DFT results

r²SCAN gives the (11-26) LiAl₂NbO₆ surface (R3, no. 146) a surface energy of 1.42 J/m2.
r²SCAN gives V₁₂AuGa₃ (Pmmm, no. 47) a net moment of 0.00 μB/atom.
r2SCAN+U predicts that CaMg₄O₂(AsO₄)₂ (P-1, no. 2) (non-spin-polarized) has an energy of formation of -2.43 eV/atom.
r²SCAN gives FeZn₃ (Pm-3m, no. 221) a shear modulus of 58 GPa and a Young's modulus of 149 GPa.